Calculations on gaseous CH2Ph (name: benzyl radical) with ωB97X-D3(BJ) yield a lowest net spin Nα − Nβ on one CH group (Hirshfeld partitioning) of -0.06 and a highest Hirshfeld spin population on one CH group of 0.19.
With ωB97X-D3(BJ), we obtain for gaseous C6H5Br⁻ (doublet, anion of: bromobenzene) a lowest net spin Nα − Nβ on one CH group (Hirshfeld partitioning) of -0.02 and a highest Hirshfeld spin population on one CH group of 0.04.